Computed values

Task: estimate the r2SCAN result for NaBiTc2O6 (space group R3, rhombohedral).
Answer: largest atomic moment 1.55 μB, magnetisation 0.00 T and lead of parallel spins over the best other order -210 meV per magnetic atom

Task: estimate the r2SCAN result for NaHg (space group Cmcm).
Answer: net magnetic moment 0.00 μB per atom

Q: What does r2SCAN give for NaCuNb2S4 (space group R3m)?
A: The density is 4.83 g/cm³, the energy above competing phases is 84 meV/atom and the cohesive energy is 4.85 eV/atom.

Task: estimate the r2SCAN result for VBO4 (space group C2221, orthorhombic).
Answer: formation energy -2.48 eV per atom